Computed values

Task: estimate the r2SCAN+SOC result for Ti2Si3 [Fmmm].
Answer: density of states within about 0.4 eV of the Fermi level 0.330 states/eV per atom

Task: estimate the SG4 result for the point defect Ta_i[0] in TaNb2MoGe8 [Pm] (24-atom supercell).
Answer: density of states within about 0.4 eV of the Fermi level 0.258 states/eV per atom

Task: estimate the GGA-PBEsol result for La2Pt2In [P4/mbm].
Answer: density of states within about 0.4 eV of the Fermi level 0.623 states/eV per atom

Q: What does DFT-LDA give for a neutral Al-on-Cu antisite in θ-Al2Cu [I4/mcm] (24-atom cell)?
A: The density of states within about 0.4 eV of the Fermi level is 0.310 states/eV per atom.

Task: estimate the r²SCAN result for the point defect V_Co[0] (8-fold site) in Ti2Co4Al3 [P-3m1] (36-atom supercell).
Answer: density of states within about 0.4 eV of the Fermi level 0.409 states/eV per atom, spin polarisation near the Fermi level 34.08 %, net spin moment of the cell 14.85 μB and largest spin moment on one atom 1.415 μB

Q: What does HSE06+D3(BJ) give for the point defect Se_S (site 2 of 8) in TiMo2VS8 [P3m1] (site fraction 1/24)?
A: The density of states within about 0.4 eV of the Fermi level is 0.093 states/eV per atom, the spin polarisation near the Fermi level is -8.99 %, the net spin moment of the cell is 2.975 μB and the largest spin moment on one atom is 1.060 μB.

Task: estimate the HSE result for the point defect C_i[0] in Mg14YSn [Amm2] (32-atom supercell).
Answer: density of states within about 0.4 eV of the Fermi level 0.355 states/eV per atom

Q: What does GGA-PBEsol give for the point defect Cd_Mg (next to 10 Al and 2 Mg) in Mg3Al13 [Amm2] (site fraction 1/6)?
A: The density of states within about 0.4 eV of the Fermi level is 0.358 states/eV per atom.

Task: estimate the r2SCAN+SOC result for the point defect Cd_Au in Pd2Au [I4/mmm] (site fraction 1/9).
Answer: density of states within about 0.4 eV of the Fermi level 1.047 states/eV per atom

Q: What does WC give for Ni2CuBi4 [P21/m]?
A: The density of states within about 0.4 eV of the Fermi level is 0.405 states/eV per atom.

Q: What does GGA-PBEsol give for the point defect H_i[0] in La3GaO [P4/mmm] (25-atom supercell)?
A: The density of states within about 0.4 eV of the Fermi level is 0.819 states/eV per atom.

Task: estimate the vdW-DF3-opt2 result for the point defect Cd_Ga in ordered LaGa0.5Al2.5 [Amm2] (site fraction 1/4).
Answer: density of states within about 0.4 eV of the Fermi level 0.379 states/eV per atom

Task: estimate the GGA-PBEsol result for the point defect Pb_Ge (4-fold site) in Sr2Au4Ge3As [C222] (site fraction 1/9).
Answer: density of states within about 0.4 eV of the Fermi level 0.372 states/eV per atom

Q: What does HSE give for HfTiNi2Ge4 [P4mm]?
A: The density of states within about 0.4 eV of the Fermi level is 0.443 states/eV per atom.

Task: estimate the r2SCAN+rVV10 result for the point defect V_Fe[0] in FePd3Au [C2/c] (30-atom supercell).
Answer: density of states within about 0.4 eV of the Fermi level 0.677 states/eV per atom, spin polarisation near the Fermi level -46.73 %, net spin moment of the cell 21.34 μB and largest spin moment on one atom 3.583 μB

Task: estimate the vdW-DF-cx result for La4AlInO [I4mm].
Answer: density of states within about 0.4 eV of the Fermi level 0.985 states/eV per atom

Task: estimate the GGA-PBEsol result for the point defect Fe_Co (site 4 of 4) in TiTaNb2Co8 [P3m1] (site fraction 1/24).
Answer: density of states within about 0.4 eV of the Fermi level 1.413 states/eV per atom, spin polarisation near the Fermi level -6.98 %, net spin moment of the cell 10.18 μB and largest spin moment on one atom 1.295 μB

Q: What does r2SCAN+rVV10 give for Pd5Al3 [Pbam]?
A: The density of states within about 0.4 eV of the Fermi level is 0.313 states/eV per atom.

Task: estimate the r2SCAN+SOC result for the point defect V_N[0] (site 3 of 3) in Hf3Zr2C2N3 [I4mm] (50-atom supercell).
Answer: density of states within about 0.4 eV of the Fermi level 0.254 states/eV per atom

Q: What does HSE give for the point defect Sb_Pd[0] (11-fold site) in BaPd6Sb4 [P-6m2] (33-atom supercell)?
A: The density of states within about 0.4 eV of the Fermi level is 0.337 states/eV per atom.

Q: What does r²SCAN give for the point defect Ta_Al in Pt3Al [I4/mcm] (site fraction 1/8)?
A: The density of states within about 0.4 eV of the Fermi level is 0.487 states/eV per atom.

Task: estimate the HISS result for Rb2NaHgF6 [I4/m] (remark: doubtful: the average over energy may be far from the value at the Fermi level itself, and can even change the other way).
Answer: density of states within about 0.4 eV of the Fermi level 0.275 states/eV per atom

Q: What does HISS give for In substituting for Sn in CaLaPt4Sn2 [P-6m2] (1 in 8)?
A: The density of states within about 0.4 eV of the Fermi level is 0.396 states/eV per atom.

Task: estimate the HSE result for the point defect Zr_Sc (13-fold site) in Sc3CoAu2 [P4/mmm] (site fraction 1/12).
Answer: density of states within about 0.4 eV of the Fermi level 0.476 states/eV per atom, spin polarisation near the Fermi level 7.41 % and largest spin moment on one atom 1.764 μB

Task: estimate the r2SCAN+rVV10 result for CoCu [R3m].
Answer: density of states within about 0.4 eV of the Fermi level 0.582 states/eV per atom, spin polarisation near the Fermi level -53.10 % and largest spin moment on one atom 1.943 μB

Task: estimate the r²SCAN result for the point defect V_Ir[0] in Fe7Ir [I4/mmm] (32-atom supercell).
Answer: density of states within about 0.4 eV of the Fermi level 0.686 states/eV per atom, spin polarisation near the Fermi level -53.70 %, net spin moment of the cell 79.65 μB and largest spin moment on one atom 2.981 μB

Q: What does DFT-LDA give for the point defect Bi_Y[0] in Y4Bi3 [I-43d] (28-atom supercell)?
A: The density of states within about 0.4 eV of the Fermi level is 0.848 states/eV per atom.

Q: What does GGA-PBEsol give for Cl substituting for N (next to 3 Mo and 3 V) in V3Mo5N8 [P-3m1] (1 in 16)?
A: The density of states within about 0.4 eV of the Fermi level is 0.469 states/eV per atom.

Task: estimate the r2SCAN+D3(BJ)-ATM result for the point defect V_La[0] in La2AgCu3As4 [P-4m2] (30-atom supercell).
Answer: density of states within about 0.4 eV of the Fermi level 0.269 states/eV per atom

Task: estimate the MS1 result for SnSi3CGe3 [Pmm2].
Answer: density of states within about 0.4 eV of the Fermi level 0.117 states/eV per atom

Q: What does r²SCAN give for the point defect P_Te (next to 5 Pb and 1 Sn) in Pb3Sn2HgTe6 [Pm] (site fraction 1/12) (remark: doubtful: the cells may differ in a second way, such as a distortion that only some of them made, so their differences needn't come from the stated change)?
A: The density of states within about 0.4 eV of the Fermi level is 0.278 states/eV per atom.

Task: estimate the BEEF-vdW result for the point defect Zn_Ni in Ca4Ni [R-3m] (site fraction 1/7).
Answer: density of states within about 0.4 eV of the Fermi level 0.801 states/eV per atom